At the PBEsol level, a substitutional Bi impurity at the Se site in monoclinic AgMgO₆Se₂ (C2/m) (1 of 6 replaced) shows an energy of substitution of 0.99 eV.
At the PET-OMat-S (machine-learned potential) level, a substitutional In impurity at the Pb site (site 2 of 2) in orthorhombic Pb₃S₄Sn (Cmmm) (1 of 12 replaced) shows an energy of substitution of 0.44 eV.